HfGeO4 in I41/a, neutral Ge vacancy, 24-atom cell by DFT (PBE) → avg. 1NN radial relaxation around the defect (+ outward, − inward) 0.180 Å, largest displacement magnitude among host-lattice atoms 0.193 Å